Computed values

zinc blende GaAs, Zn-In pair (Zn_Ga–In_Ga) by HSE (remark: shallow levels aren't counted) -> energetically favoured charge state throughout the gap -1 e
SrIn₂S₄ (strontium indium sulfide) [Fddd], substitutional Sn on the In site, 32h position, fractional coordinates 0.12, 0.25, 0.49, optimal growth conditions for forming this defect by r2SCAN+rVV10 with HSE06 band edges -> formation energy E_f of the defect with charge +1 for a Fermi level at the top of the valence band -1.50 eV, formation energy E_f of the defect with charge 0 for a Fermi level at the top of the valence band 0.91 eV, formation energy E_f of the defect with charge -1 for a Fermi level at the top of the valence band 3.39 eV
Cr₅Se₈ (chromium selenide) [C2/m], (001) face, terminated by a half-occupied layer of Se over Cr by r²SCAN -> on-site magnetic moment μ of the outermost Cr atoms 2.90 μ_B
Sr₉In₃O₂ (strontium indium oxide) [P-3m1], (0001) face, terminated by In over 3 Sr by r²SCAN -> isotropic surface stress f (tensile positive) 0.2 N/m
Ca₂Pt₃O₈ (calcium platinum oxide) [R-3m], substitutional Y on the Ca site, Δμ from equilibrium with the host's decomposition products by r2SCAN with HSE06 band edges (remark: further charges may be stable) -> formation energy with the Fermi level at midgap 1.05 eV
CrNbB3 [Cmcm], random alloy by r²SCAN -> enthalpy of formation -0.53 eV atom⁻¹
layered perovskite K₂MnF₄ (101), terminated by a half-occupied layer of F over K, from the bulk band edges by r2SCAN+U -> conduction band minimum below the vacuum level 0.62 eV
alpha-V₂O₅, substitutional S on the O site, reduced coordinates (0.25, 0.1, 0.49), position 4e by r2SCAN+rVV10 with HSE06 band edges (remark: further charges may be stable) -> emission FWHM at room temperature for hole capture in charge state 0 0.58 eV
NiCoAsO6 [P-31c], (0001) surface, ending in 3 O over CoAs by r²SCAN -> work function φ 8.37 eV
Sr2AgAuO4 [C2/m], (010) surface, ending in AgAuO2 over O, from the bulk band edges by HSE -> ionisation energy 6.57 eV
CuGa₂AsTe₂ [I-4m2], substitutional Mg on the Ga site, growth conditions giving the lowest defect formation energy by r2SCAN+rVV10 with HSE06 band edges -> formation energy with the Fermi level at midgap 0.35 eV
BiCoSe (bismuth cobalt selenide) [P2₁3], substitutional P on the Se site by r2SCAN with HSE06 band edges -> (0/1−) level relative to the valence band maximum 0.01 eV, (0/1−) level's depth below the conduction band minimum 0.82 eV
YPS₄ [I4₁/acd], substitutional La on the Y site, 8a site, fractional coordinates 0, 0.25, 0.38, growth limit where the defect forms most readily by r2SCAN with HSE06 band edges -> formation energy with the Fermi level at midgap 0.07 eV
SrY₂S₄ (strontium yttrium sulfide) [Pnma], substitutional Li on the Sr site by DD-RSH-CAM -> (1+/1−) level relative to the valence band maximum 0.64 eV, (1+/1−) level's depth below the conduction band minimum 2.63 eV
Sr₂Cu₀.₇₅Pd₀.₂₅O₃ [Immm], random alloy by r²SCAN -> cell volume per atom 14.6 Å³ per atom
InAsS₃ [Pnma], In vacancy defect by HSE (remark: further charges may be stable) -> (3+/1−) level relative to the valence band maximum 0.93 eV, (3+/1−) level's depth below the conduction band minimum 0.73 eV